When N substituting for Te in Bi2O2Te (I4/mmm) (1 in 5) is calculated with DFT (r2SCAN) (remark: doubtful: a missing or small moment may come from starting with too little spin, or none), the DOS within ~0.4 eV of EF is 0.256 states/eV per atom.